DFT (r2SCAN) predicts that orthorhombic ZnFe14Ge in Cmmm, orthorhombic has a calculated band gap of 0.00 eV.
DFT (r2SCAN) predicts that monoclinic V47LaN24(1 1 0) surface in Cm, monoclinic has a surface energy σ of 2.50 J/m².
r²SCAN+rVV10 gives cubic In4HgTe3(1 1 0) surface in P-43m, cubic a surface energy σ of 0.32 J/m².
hybrid DFT (HSE06) predicts that monoclinic USrBa2O6 in P21/c, monoclinic has a calculated band gap of 4.17 eV.
DFT (r2SCAN) gives cubic Ta4C3N in Pm-3m, cubic a bulk modulus B_0 of 344 GPa.
DFT (r2SCAN) predicts that tetragonal Ag2BaGe2 in I4/mmm, tetragonal has a crystal density of 7.20 g cm⁻³, a formation energy ΔE_cp relative to the most competing phases of 17 meV/atom, a cohesion energy of 3.47 eV per atom and a density of states at the Fermi energy of 0.35 per eV per atom.
DFT (r2SCAN) predicts that tetragonal Ag2SmSi2 in I4/mmm, tetragonal (remark: 4f levels left out) has a calculated band gap of 0.00 eV.
DFT (r2SCAN) gives rhombohedral Sn3Li4Se8(11-23) surface in R-3m, rhombohedral (remark: perhaps lowered by a distortion) a surface energy σ of 0.36 J/m².
the study of doping limits (r²SCAN+rVV10, against HSE06's band edges) gives tetragonal GaHg2AgTe4 in I-42m, tetragonal an n-type doping limit below the CBM of -0.05 eV, a p-type doping limit relative to the valence band maximum of 0.18 eV and a lower of the n-type and p-type doping limits of -0.05 eV.
hybrid DFT (HSE06) predicts that monoclinic UBa2O5 in C2/c, monoclinic has a calculated direct band gap of 4.09 eV.
DFT (r2SCAN) predicts that orthorhombic Pb3Hg3Ho2 in Pmmm, orthorhombic has an E_form of -0.39 eV per atom.
DFT (r2SCAN) gives tetragonal Ir5MnMg2B2 in P4/mbm, tetragonal a bulk modulus B_0 of 222 GPa.
DFT (r2SCAN) gives La3Si2 in P4/mbm an E_form of -0.70 eV per atom.
DFT (r2SCAN) gives orthorhombic Rh8Y2Ge12N in Cmm2, orthorhombic (without spin polarization) a mean atomic volume of 17.1 Å³/atom.
DFT (r2SCAN) predicts that orthorhombic Ga2CoMg(1 1 2) surface in Cmcm, orthorhombic (without spin polarization) has a vacuum work function of 4.13 eV.
r²SCAN+rVV10 gives full-Heusler BiAuSr2(1 1 1) surface an ionization energy of 2.91 eV.
DFT (r2SCAN) predicts that rhombohedral Ni3Hf2Si in R-3m, rhombohedral has a crystal density of 11.39 g cm⁻³, a formation energy ΔE_cp relative to the most competing phases of 77 meV/atom, a cohesion energy of 5.85 eV per atom and a density of states at the Fermi energy of 0.72 per eV per atom.
a hydrogen-like model (on r²SCAN+rVV10's band mass) gives a sodium interstitial in tetragonal BeHg4Se5 in I-4, tetragonal (remark: a hydrogen-like estimate) a depth of the donor charge transition level from the CBM of 0.00 eV and a depth ΔE of the deepest defect level from the closer of E_c and E_v of 0.00 eV.
r²SCAN+rVV10 predicts that Pb3(BO3)2 in C2/m has a shear modulus G of 17 GPa and an elastic modulus (E) of 44 GPa.
DFT (r2SCAN) gives Os3Ir in Fm-3m a crystal density of 21.73 g cm⁻³, a formation energy ΔE_cp relative to the most competing phases of 879 meV/atom, a cohesion energy of 7.00 eV per atom and a density of states at the Fermi energy of 1.36 per eV per atom.
r²SCAN+rVV10 predicts that tetragonal In6ScEr in P4/mmm, tetragonal (remark: 4f moments left out) has a net spin moment of 0.00 μB per atom.
RPBE predicts that trigonal Ru2BaO6(10-11) surface in P-31m, trigonal has an O adsorption energy (RPBE) of 2.09 eV.
hybrid DFT (HSE06) predicts that NaDyW2O8 in I-4 (remark: 4f levels left out) has a calculated band gap of 5.41 eV.
the study of a defect (r²SCAN, against HSE06's band edges) gives a sulfur interstitial in orthorhombic MgSiO3 in Pbcn, orthorhombic an E_f(defect) at E_F = (E_V + E_C)/2 for the most favorable chemical potentials of 3.66 eV and a ΔE_f of the interstitial (E_F at mid-gap, μ of the pure element) of 3.66 eV.